Q: What does r2SCAN+rVV10 give for Rb$_{2}$PdSe$_{2}$ in Immm?
A: The volume is 29 Å³/atom.

Q: What does r²SCAN give for RhGa in P6$_{3}$/mmc?
A: The net magnetic moment is 0.0 μB/atom.